Computed values

formula, symmetry, system, lab value, theory, result
AsSe2, #5, -, -, r²SCAN, energy separation to the next conduction band at the CBM 0.26 eV; smallest energy separation to the next band among states near the valence band maximum 0.10 eV; lowest hole effective mass in any crystal direction 0.19 mₑ; largest principal effective mass of holes 20.24 mₑ; depth of the highest opposite-spin valence state below the valence band maximum 0.00 eV; energy separation to the next band at the valence band maximum 0.18 eV
rutile zinc fluoride, -, -, band gap 7.0 eV, an optimally tuned hybrid with spin-orbit coupling, computed band gap 9.1 eV
chalcopyrite BeGeAs2, -, -, -, HSE, formation energy -0.2 eV per atom
BaTe (barium telluride), #63, -, BaTe (phase not stated): density 5.13 g/cm³ (cubic), HSE06+D3, computed smallest direct gap 1.86 eV; computed energy gap including spin-orbit interaction 1.80 eV; calculated density 5.80 g/cc; E_hull (compound itself excluded from the hull) 80 meV/atom
Ba3FeN3, P63/m, -, -, r²SCAN, calculated density 5.36 g/cc; E_hull (compound itself excluded from the hull) -56 meV/atom
ScZr2Co4Ge2Si2, Immm, -, -, r²SCAN, V/N 15 Å³/atom
Ni2In2Ga, #164, "(11-20) surface plane, NSP calculation", -, r²SCAN, γ_surf 1.2 J/m^2
Au2SiS3, #2, -, -, r²SCAN+rVV10, formation energy -0.4 eV per atom